Simulation summary

Compound & Symmetry & Case & Method & Average lattice thermal conductivity at 300 K for a grain size of 20 nm (BTE, machine-learning potential) [W/mK] \\
\hline
ScTiO$_5$B & Cc, No. 9 & temperature: 300, grain: 20 & Boltzmann equation in PET-MAD, on a structure that the potential relaxed and DFT didn't & 3.06 \\
CdIn2SiN4 & I-42m & temperature: 300, grain: 20 & Boltzmann equation in PET-MAD, on a structure that the potential relaxed and DFT didn't & 4.50 \\